First-principles data

1. tetragonal (P42/nmc) ZrO2 with La on 12.5% of the cation sites and compensating vacancies on 3.12% of the O sites, clamped to the polar phase's (001) plane at -2% biaxial strain, in its own lowest orientation, one quasi-random Zr28La4O62 cell: r2SCAN+rVV10 (remark: the tetragonal cell is distorted, and is tetragonal only on average) mass density 6.214 g/cm^3, effective polar optical phonon frequency 239 cm^-1
2. lanthanum-doped wurtzite AlN (16.7% of cation sites), film orientation (0001), -2% biaxial strain, Al₄₀La₈N₄₈ simulation cell, one quasi-random structure: r2SCAN+rVV10 mass density 4.297 g/cm^3, effective polar phonon frequency for E ⊥ c 539 cm^-1, effective polar phonon frequency along c 493 cm^-1